Simulation summary

| crystal | symmetry | case | method | result |
|---|---|---|---|---|
| CrNi$_{3}$ intermetallic | R$\bar{3}$m | (0001) plane strained biaxially by -2.4% | PBE | V/N 11 Å³/atom |
| CuGaSSe | Cc | (100) plane strained biaxially by -1.2% | PBE | hole conductivity effective mass (directional harmonic mean) 0.201 mₑ; strain energy E$_{s}$ 2.717 meV atom⁻¹; average in-plane stress (σ$_{xx}$ + σ$_{yy}$)/2 (tensile > 0) -1.679 GPa |
| ordered AgCl$_{0.5}$Br$_{0.5}$ | R$\bar{3}$m | (0001) plane strained biaxially by +1.5% | PET-OMat-S (machine-learned potential) | strain energy E$_{s}$ 1.342 meV atom⁻¹; average in-plane stress (σ$_{xx}$ + σ$_{yy}$)/2 (tensile > 0) 0.613 GPa |
| ordered InGa$_{0.5}$Al$_{0.5}$O$_{3}$ | P$\bar{6}$m2 | - | LDA | hole conductivity effective mass (directional harmonic mean) 1.835 mₑ |